Computed values

With MS0, we obtain for MgCu2SiTe3Se (space group Cm) a formation enthalpy of -0.3 eV/atom.